Crystal & Space group & Theory & Result \\
\hline
Y$_5$Ga$_3$ & #12 & r2SCAN meta-GGA & Fermi-level DOS projected onto Y 4d orbitals (per eV per Y atom) 0.72; Fermi-level DOS projected onto Ga 4s orbitals (per eV per Ga atom) 0.018; Fermi-level DOS projected onto Ga 4p orbitals (per eV per Ga atom) 0.45 \\
Ta$_4$ZnSiC$_2$ & #187 & r2SCAN meta-GGA & Fermi-level DOS projected onto Ta 5d orbitals (per eV per Ta atom) 0.51; Fermi-level DOS projected onto Zn 3d orbitals (per eV per Zn atom) 0.018; Fermi-level DOS projected onto Si 3p orbitals (per eV per Si atom) 0.43; Fermi-level DOS projected onto C 2p orbitals (per eV per C atom) 0.051 \\